First-principles data

r²SCAN predicts that Sc3TiO6 (Ia-3, no. 206) has a calculated band gap of 1.00 eV. r²SCAN predicts that Er3Co2Ga4 (P-6, no. 174) (remark: 4f levels left out) has a calculated band gap of 0.00 eV.